| Crystal | Space group | System | Theory | Result | measured |
|---|---|---|---|---|---|
| L12 HfPt₃ | - | - | DFT-r2SCAN | E_f -1.15 eV/atom | HfPt3 (P63/mmc): formation enthalpy -513 kJ/mol (298 K) |
| Li2Hg | P6222 | - | DFT-r2SCAN | total magnetic moment per atom 0.00 Bohr magnetons per atom | - |
| cubic BaSrHgGe | F-43m, #216 | - | DFT-r2SCAN | crystallographic density Dx 6.44 g/cm³; signed distance to the hull of all other phases (positive above) 22 meV/atom; cohesive energy of the solid 2.68 eV/atom | - |
| cubic TaMoRe₂ | Fm-3m, #225 | (110) face | DFT-r2SCAN | work function φ 4.75 eV | - |
| orthorhombic Hf₃C | Immm, #71 | (001) face | r²SCAN+rVV10 | surface formation energy 2.19 J/m2 | - |
| LaScGe | P4/nmm | - | DFT-r2SCAN | atomic volume 26.0 Å^3/atom | - |
| monoclinic Zr₈C₃N₄ | C2/m, #12 | - | DFT-r2SCAN | electrical resistivity due to phonon scattering at 300 K in the direction of highest conductivity, calculated with r²SCAN 20.39 μΩ cm | - |
| monoclinic Mn₃H₂F₈ | C2/m, #12 | - | r²SCAN+U | calculated bandgap energy 3.81 eV | - |